DFT results

Calculations on Sc3S4 (C2/m) with r²SCAN+rVV10 yield a magnetic moment per atom of 0.0 μB/atom.
Calculations on BaBe2P2 (I4/mmm) with r²SCAN+rVV10 yield a magnetic moment per atom of 0.0 μB/atom.
With DFT-r2SCAN, we obtain for Rb4CdCl6 (R-3c) a magnetic moment per atom of 0.0 μB/atom.
With r²SCAN+U, we obtain for PbFeO(BO3) (Pnma) a magnetic moment per atom of 0.0 μB/atom.